Computed values

- In$_3$GaS$_3$Se$_3$ (space group R3): HSE calculated band gap 0.39 eV
- TiCu4Al (space group Cmmm): r²SCAN+SOC calculated band gap 0.00 eV
- vanadium(V) fluoride (VF$_5$) (space group P4/n): r²SCAN calculated band gap 3.74 eV
- Zr$_3$AgAu$_5$Al$_3$ (space group Imm2): HSEsol+SOC calculated band gap 0.00 eV